First-principles data

compound	symmetry	functional	magnetic moment [μ_B/atom]
CaN2Si	Cmce	r²SCANh	0.00